Formula	Symmetry	Method	E(VB) − E(VB−1) [eV]
orthorhombic AtCaO2Sb	Cmcm	DFT-r2SCAN	0.00
Pb2Rh2O7	Fd-3m	DFT-r2SCAN	0.00
monoclinic BeBr3Tl	C2/m	r2SCAN+rVV10	0.02
trigonal Cl2F6K3Ta	P-3m1	DFT-r2SCAN	0.00
hexagonal Ca6InN5	P6_3/mcm	DFT-r2SCAN	0.00
cubic Ba2O6Os	Fm-3m	DFT-r2SCAN	0.00
trigonal AsBeHSr	P3m1	DFT-r2SCAN	0.23
orthorhombic Al5NaO12Ti2	Pbam	DFT-r2SCAN	0.00
triclinic C12H14Cl4N2O2U	P-1	r2SCAN+rVV10	0.17
orthorhombic H6K4Ra	Cmcm	DFT-r2SCAN	0.00
tetragonal AlIn2P3	I-4m2	DFT-r2SCAN	0.00
rhombohedral Br8Cs3NaRb4	R-3m	r2SCAN+rVV10	0.00